DFT results

We ran DFT-LDA on a neutral S vacancy (site 1 of 2) in Mo2S2SeTe (space group P3m1) (24-atom cell, from the pure elements) (remark: doubtful: it includes the strain energy of another functional's geometry) and found that its ΔEf is 3.87 eV. When the (0001) surface of β-Si3N4 (space group P63/m) (7.3 Å film) is calculated with vdW-DF, the IP is 5.81 eV. When cotunnite-type strontium hydride is calculated with r²SCAN, the E_form is -0.66 eV/atom. Experiment gives it a formation enthalpy of -177 kJ/mol (α, PbCl2 type, 298 K). We ran DFT-LDA on the (11-20) surface of Al2NP (space group P3m1) (3.4 Å film) and found that its IP is 5.95 eV.